Task: estimate the DFT (PBE) result for the (010) surface of TaNbAsP [Imm2] (6.9 Å film).
Answer: surface energy 2.4 J/m²

Q: What does DFT (PBE) give for the (11-20) surface of rhombohedral InAuTe2 [R3m] (slab thickness = 4.6 Å)?
A: The electron affinity is 3.8 eV.

Q: What does PBE+D3(BJ) give for a neutral Au-on-Li antisite (next to 4 Ge and 4 Li) in Li2AuGe [F-43m] (32-atom cell)?
A: The density of states within about 0.4 eV of the Fermi level is 0.235 states/eV per atom.

Q: What does DFT (PBEsol) give for tetragonal CuAu3 [P4/mmm]?
A: The lattice constant a is 2.869 Å and the lattice constant c is 7.569 Å.

Task: estimate the PBE+D3(BJ) result for rhombohedral ordered Sn0.2Ge0.4Si0.4 [R3m].
Answer: density of states within about 0.4 eV of the Fermi level 0.070 states/eV per atom

Q: What does DFT (r2SCAN) give for a Ce(In) center (site 2 of 2) in bixbyite In2O3 (site fraction 1/16) (remark: doubtful)?
A: The net spin moment of the cell is 0.900 μB and the largest spin moment on one atom is 0.668 μB.

Q: What does PBE0@PBE give for the (010) surface of orthorhombic ordered In0.5Al0.5N [Pmc2_1] (slab thickness = 11.6 Å)?
A: The ionization energy is 6.3 eV.

Q: What does DFT (PBE) give for the (10-10) surface of L11 CuPt (slab thickness = 4.7 Å)?
A: The surface energy is 1.8 J/m².